Simulation summary

formula; space group; case; theory; remark; result; lab value
TiO; No. 189; -; optB88-vdW; doubtful: the average over energy may be far from the value at the Fermi level itself, and can even change the other way; mean density of states in a window of roughly ±0.4 eV centred on EF 0.260 states/eV per atom; -
Mg2CdS2Se(010) surface; No. 36; t_film = 3.6 Å; MS0; -; ionization potential (IP) 6.36 eV; -
Ge4HfSnO8; No. 10; -; HSE06; -; "theoretical largest energy gap near the Fermi level 2.536 eV; theoretical HOMO-LUMO energy gap ΔEHL 2.536 eV"; -
LiSb3O8; No. 14; -; LDA; -; "theoretical largest energy gap near the Fermi level 1.252 eV; theoretical HOMO-LUMO energy gap ΔEHL 1.252 eV"; -
ScWF6; No. 225; substitutional Nb on the W site (NbW), site fraction 1/4; r²SCAN; doubtful: a missing or small moment may come from starting with too little spin, or none; mean density of states in a window of roughly ±0.4 eV centred on EF 0.932 states/eV per atom; -
Ta10MoWCo8; I4/mmm; -; BEEF-vdW; -; mean density of states in a window of roughly ±0.4 eV centred on EF 1.145 states/eV per atom; -
In2AlGa3As4Sb2; P1; -; r²SCAN; -; V/N 26.5 Å3/atom; -
Cu4MnTe4; No. 121; -; HSE06; -; largest on-site spin moment 4.327 μB; -
Rb2SnZn2Te4; No. 2; -; DD-PBE0+SOC; -; "theoretical largest energy gap near the Fermi level 0.892 eV; theoretical HOMO-LUMO energy gap ΔEHL 0.892 eV"; -
InGa5AsSb5; P3m1; neutral Sb-on-Ga antisite (site 5 of 5), 36-atom cell, from the pure elements; TM; doubtful: it includes the strain energy of another functional's geometry; defect formation enthalpy ΔHf 1.69 eV; -
MgPdGa; No. 187; neutral Pd vacancy (VPd), relative to the pure elements, supercell of 36 atoms; rev-vdW-DF2; doubtful: it includes the strain energy of another functional's geometry; defect formation enthalpy ΔHf 1.78 eV; -
MgZrGa2; No. 123; neutral Mg on the Ga site (MgGa), supercell of 32 atoms; r²SCAN+SOC; -; mean density of states in a window of roughly ±0.4 eV centred on EF 0.292 states/eV per atom; -
Ga3Al2As5(100) surface; No. 119; t_film = 6.0 Å; HSE03; -; theoretical Eg^dir 1.156 eV; Al0.40Ga0.60As (alloy, F-43m): band gap = 1.92 eV (film, 296 K, band-edge photoluminescence peak energy, composition by AES)
Mg3ZrPd4; No. 123; neutral Pd on the Mg site (PdMg) (8-fold site), relative to the pure elements, supercell of 32 atoms; LDA; doubtful: it includes the strain energy of another functional's geometry; defect formation enthalpy ΔHf 1.08 eV; -
YRhBi2; No. 129; -; r²SCAN+SOC; -; V/N 24.7 Å3/atom; -
MoSi2; Pnma; Al substituting for Si (10-fold site), 1 in 16; LDA; -; mean density of states in a window of roughly ±0.4 eV centred on EF 0.158 states/eV per atom; -